Simulation summary

1. a-InGaZnO4 model prepared by cooling at 3 K/ps, In atom (bonded to 5 O; 3.74 Å from the defect) at interstitial H (charge -1; as H on metal; nearest metals In at 1.7 Å, Zn at 2.5 Å, Ga at 2.7 Å, Ga at 2.7 Å and Ga at 3.6 Å): HSE06 on r²SCAN geometries (remark: such values missed their lab check, which had only other elements; a learned potential made the glass; usually not the lowest form at this charge; includes a lasting rearrangement of the glass) ¹¹⁵In C_Q 315 MHz